1. V-phase AlSc2Si2, (211) face: r2SCAN meta-GGA surface energy σ 1.38 J/m²